r²SCAN+D3(BJ) gives 2H beta-GaSe (remark: doubtful) an electron effective mass of 0.14 m0. In experiments on it, the electron mass is 1.6 m_e (hexagonal, along c).
PBE+D2 gives a (110) slab of CdO (thickness ≈ 14 Å) an E_vac − E_VBM of 5.6 eV.
MACE-MPA-0 (machine-learned potential) predicts that the neutral C vacancy (V_{C}) (next to 4 Ge) in ordered Ge0.5Si0.5C in P3m1 (vs. pure elements, 32 atoms/cell) has a defect formation enthalpy ΔHf of 1.3 eV.
HSE06@PBE predicts that orthorhombic SiSe2 in Ibam has a theoretical largest eigenvalue gap in the neighborhood of the Fermi level of 2.607 eV and a theoretical energy separation between the highest filled and lowest empty states of 2.607 eV. As measured, SiSe2 (phase not stated) has a band gap of 2.4 eV.